Within GGA-PBEsol, Au4In3Sn (Pmm2) (-3% biaxial strain in the (010) plane) (remark: doubtful: the k-mesh, or the interpolation on it, may be too coarse) is found to have a density of states within about 0.2 eV of the Fermi energy of 0.318 states/eV per atom. Within GGA-PBE, cubic CsF$_3$Pb ((001) plane strained biaxially by +1.5%) (remark: doubtful; without LO-TO splitting) is found to have a highest phonon wavenumber at q = 0 (without LO–TO splitting) of 161 1/cm. Within GGA-PBE, PbSSeZn (R3m) (in the PbCdSSe lattice) is found to have a wavenumber of the lowest-lying optical phonon at the Brillouin zone centre (negative if imaginary) of 34.00 1/cm, an average ε$_∞$ of 8.383 and a static refractive index n(0) averaged over directions of 2.895. Co$_2$Ru (I4/mcm) was studied in MACE-MPA-0 (machine-learned potential), where its V/N equals 12.8 Å^3/atom.